Calculated properties

Mo1 Nb1 Se4 [P-6m2, hexagonal]; SCAN; average DOS within approximately ±0.4 eV of the Fermi level 0.375 states/eV per atom
Fe2 Mn1 Ni5 [Cmmm, orthorhombic]; DFT-PBE; average DOS within approximately ±0.4 eV of the Fermi level 0.981 states/eV per atom; degree of spin polarisation around E_F -19.07 %; highest spin moment of any atom 2.750 Bohr magnetons
hcp zinc, (10-10) facet, d_slab = 11.5 Å; DFT-PBE; average DOS within approximately ±0.4 eV of the Fermi level 0.251 states/eV per atom
Ge2 Hf1 Si2 Ti1 [F222, orthorhombic], Sc_Ti, 16.7% Sc substitution; DFT-PBEsol; average DOS within approximately ±0.4 eV of the Fermi level 0.366 states/eV per atom
Co2 Fe2 Ni7 Pt1 [Pmm2, orthorhombic], Cu_Ni (site 4 of 7), 14.3% Cu substitution; DFT-PBEsol; average DOS within approximately ±0.4 eV of the Fermi level 0.990 states/eV per atom; degree of spin polarisation around E_F -60.25 %; total spin magnetic moment of the cell 13.25 Bohr magnetons; highest spin moment of any atom 2.844 Bohr magnetons
C5 Nb1 Ta2 Ti2 [R3m, rhombohedral]; DFT-r2SCAN; average DOS within approximately ±0.4 eV of the Fermi level 0.287 states/eV per atom
Mo1 Nb1 S8 W2 [P3m1, trigonal], In_W (site 1 of 2), 1-in-6 replacement; PBE+D3(BJ); average DOS within approximately ±0.4 eV of the Fermi level 0.285 states/eV per atom
Mo3 S4 Se4 Ti1 [Pmm2, orthorhombic], Mo_Se× (next to 2 Mo and 1 Ti), 24-site supercell; DFT (LDA); average DOS within approximately ±0.4 eV of the Fermi level 0.298 states/eV per atom
Ir1 O6 W1 [P4/mmm, tetragonal], Vac_Ir×, 32-site supercell; DFT-PBE; average DOS within approximately ±0.4 eV of the Fermi level 0.632 states/eV per atom
NbW2MoSi8 [Cmmm], Ga substituting for Si (next to 3 Nb, 5 Si and 2 W), 12.5% Ga; DFT-PBEsol; average DOS within approximately ±0.4 eV of the Fermi level 0.305 states/eV per atom
Au1 In4 [I4/mmm, tetragonal], Vac_In× (12-fold site), 25-site supercell; r²SCAN+SOC; average DOS within approximately ±0.4 eV of the Fermi level 0.403 states/eV per atom
C1 Ge1 Si1 Sn1 [P3m1, trigonal], As_Sn, 1-in-9 replacement; DFT-PBEsol; average DOS within approximately ±0.4 eV of the Fermi level 0.141 states/eV per atom
Ga4 Nb3 Ta3 [Amm2, orthorhombic]; LDA (VWN); average DOS within approximately ±0.4 eV of the Fermi level 0.406 states/eV per atom
C3 Hf4 N1 [Pm-3m, cubic], Se_C, 1-in-12 replacement; DFT-r2SCAN; average DOS within approximately ±0.4 eV of the Fermi level 0.171 states/eV per atom
Cu1 In1 O4 Sn1 [Imma, orthorhombic], Vac_In×, 28-site supercell; DFT (LDA); average DOS within approximately ±0.4 eV of the Fermi level 0.425 states/eV per atom; degree of spin polarisation around E_F -2.42 %; total spin magnetic moment of the cell 0.149 Bohr magnetons; highest spin moment of any atom 0.024 Bohr magnetons
Mo1 Se4 Ta1 [P-6m2, hexagonal], Mo_Ta×, biaxial ε_∥ = -0.75% on (0001), 24 atoms/cell; DFT (LDA) (remark: doubtful); average DOS within approximately ±0.4 eV of the Fermi level 0.329 states/eV per atom
Ir1 O4 Pt1 [P-3m1, trigonal], Vac_O× (next to 3 Pt), 24-site supercell; PBE+D3(BJ); average DOS within approximately ±0.4 eV of the Fermi level 0.423 states/eV per atom
C1 Hf4 N3 [R-3m, rhombohedral], B_N (site 1 of 2), 1-in-12 replacement; DFT-PBEsol; average DOS within approximately ±0.4 eV of the Fermi level 0.239 states/eV per atom
Nb2 Si6 V1 [C222, orthorhombic], Va_Nb×, 36-site supercell; DFT-PBEsol; average DOS within approximately ±0.4 eV of the Fermi level 0.357 states/eV per atom
O4 Ta1 W1 [Cmmm, orthorhombic]; LAK; average DOS within approximately ±0.4 eV of the Fermi level 0.393 states/eV per atom
In2 N1 Sb1 [P-4m2, tetragonal], As_N, 1-in-8 replacement; DFT-r2SCAN; average DOS within approximately ±0.4 eV of the Fermi level 0.358 states/eV per atom
D022 niobium trialuminide [I4/mmm, tetragonal], Pb_Al (site 2 of 2), 1-in-27 replacement; DFT-PBEsol (remark: doubtful: the average over energy may be far from the value at the Fermi level itself, and can even change the other way); average DOS within approximately ±0.4 eV of the Fermi level 0.171 states/eV per atom
Al1 In4 N2 Sb3 [Cm, monoclinic], Te_Sb (next to 4 In), 1-in-9 replacement; DFT-PBE; average DOS within approximately ±0.4 eV of the Fermi level 0.249 states/eV per atom
Hf4 Se3 Te5 [P3m1, trigonal], I_Te (site 1 of 5), 1-in-15 replacement; PBE+D3(BJ); average DOS within approximately ±0.4 eV of the Fermi level 0.271 states/eV per atom
Hf1 N7 Ti6 [I4/mmm, tetragonal], S_N (site 3 of 4), 14.3% S substitution; WC; average DOS within approximately ±0.4 eV of the Fermi level 0.387 states/eV per atom
C1 Si3 [P3m1, trigonal], Vac_C×, 36-site supercell; AM05; average DOS within approximately ±0.4 eV of the Fermi level 0.171 states/eV per atom
Al3 Hf1 Ni3 Zr2 [Amm2, orthorhombic]; PW91; average DOS within approximately ±0.4 eV of the Fermi level 0.532 states/eV per atom
C3 Nb1 Si2 [P3m1, trigonal], P_C (next to 1 Nb and 3 Si), 1-in-12 replacement; rSCAN; average DOS within approximately ±0.4 eV of the Fermi level 0.283 states/eV per atom
S8 Ta1 W3 [Pmm2, orthorhombic]; PBE+D3(BJ); average DOS within approximately ±0.4 eV of the Fermi level 0.217 states/eV per atom
bismuth-I, Pb_Bi, 6.25% Pb substitution; DFT-PBEsol (remark: doubtful); average DOS within approximately ±0.4 eV of the Fermi level 0.316 states/eV per atom
In2 P1 Sb1 [R3m, rhombohedral]; DFT-PBEsol (remark: doubtful); average DOS within approximately ±0.4 eV of the Fermi level 0.066 states/eV per atom
Mo1 Nb1 S4 [P-6m2, hexagonal]; PBE+D3(BJ); average DOS within approximately ±0.4 eV of the Fermi level 0.361 states/eV per atom